Simulation summary

At the ωB97M-V/SMD//B3LYP-D4 with 12 explicit outer waters level, aqueous [MoO2F3(H2O)]⁻ (octahedral, singlet) shows a total intrinsic atomic orbital charge on the outer waters of -0.07 e.
At the r²SCAN with spin–orbit coupling + Boltzmann transport with a constant mean free path level, HfSb (No. 198) (r²SCAN geometry) (remark: not checked against measurements) shows a transverse orbital magnetoresistance Δρ/ρ (averaged over three axes, with field times mean free path at 100 T nm) of 1.5 %, a transverse orbital magnetoresistance Δρ/ρ (averaged over three axes, with field times mean free path at 1000 T nm) of 33 %, a longitudinal orbital magnetoresistance Δρ/ρ (averaged over three axes, with field times mean free path at 100 T nm) of 0.20 % and a longitudinal orbital magnetoresistance Δρ/ρ (averaged over three axes, with field times mean free path at 1000 T nm) of 3.3 %.
At the rev-vdW-DF2 level, the reaction Al(CH3)F* → AlF* + CH3* on Al/Ir-terminated IrAl(110) (remark: this method puts whole depositions too far uphill) shows a reaction energy (each species adsorbed separately) of 0.06 eV.
According to rev-vdW-DF2, the reaction O2* → 2 O* on Rh(111) precovered with 3.0 CH2CHCH2 per nm² (1.01 nm² cell) (remark: this method missed its lab check on clean surfaces' barriers; any barrier to entering the layer is left out) has an energy of the transition state relative to the gas-phase reactant of -1.80 eV.
At the LAK on r²SCAN geometries level, an O atom (bonded to 1 In, 1 Ga and 2 Zn at 1.83 to 2.14 Å) in amorphous InGaZnO$_4$ (a-InGaZnO$_4$) (no defects, quench #5) (remark: such values missed their lab check; a learned potential made the glass) shows a quadrupole coupling C_Q of ¹⁷O of -2.83 MHz.
According to rev-vdW-DF2, CF adsorbed on a bare NiSi(010) slab, Pnma convention with the shortest lattice constant along b (non-dissociative adsorption, θ = 0.89 nm⁻²) (remark: the thin slab distorts; the surface is metastable, as it has a lower form; a bond of the surface opens) has a shortest bond from adsorbate C to surface Si of 1.88 Å.
At the RPBE//rev-vdW-DF2 level, SiFCH$_3$(ads) → CH$_3$(ads) + SiF(ads) on CoSi$_2$(111) with Si termination (remark: not checked against measurements) shows a reaction energy (each species adsorbed separately) of 0.07 eV.
At the DFT-r2SCAN level, a Ga atom (bonded to 4 O at 1.81 to 1.90 Å) in amorphous In-Ga-Zn oxide (In:Ga:Zn = 1:1:2) (defect-free, quenched sample 3) (remark: such values missed their lab check; a learned potential made the glass) shows a quadrupole coupling C_Q of ⁷¹Ga of 30.5 MHz and a field-gradient asymmetry η of 0.54.
At the ωB97M-V//ωB97X-D3(BJ) level, gaseous GaH3(thf) (name: trihydrido(tetrahydrofuran)gallium) shows a change in the cation's energy on relaxing from the neutral's geometry of -1.16 eV.
According to rev-vdW-DF2, the Si-terminated TaSi$_2$(10$\bar{1}$2) surface with one Si atom at 0.4 Å depth replaced by Sb (remark: this method missed its lab check on pure metals) has a substitution energy (Sb taken from gaseous SbH3 minus 3/2 H2, Si returned to solid Si) of -2.14 eV and a segregation energy (from the like site 4.2 Å deep, negative if this site is favored) of -2.34 eV.
At the DFT-PBEsol level, an individual Ru adatom on a one-atom-thick Cu overlayer lattice-matched to its Ru(0001) substrate (remark: not checked against measurements; the adatom is metastable, as it's lower once it enters or rearranges the surface; it may sink or react before it hops; it's partly embedded in the top layer; the added element's arrangement is assumed) shows a hopping diffusion barrier in the easiest direction of 0.921 eV and a barrier for exchange with a surface atom of 0.210 eV.
At the ωB97M-V/C-PCM//B3LYP-D4 level, acid hydrolysis of the Ge–Cl bond in Ge(OH)$_3$-Cl by aqueous H$_3$O⁺ (explicit solvation by 3 further H2O, 1 mol dm⁻³ etchant, associative mechanism as an alternative to the lowest route found) (remark: this method missed its lab check; probably too high, as the hydronium must stay beside the bond) shows a Gibbs energy barrier at 25 °C (largest rise from the reactants or any minimum reached first) of 94.6 kJ/mol.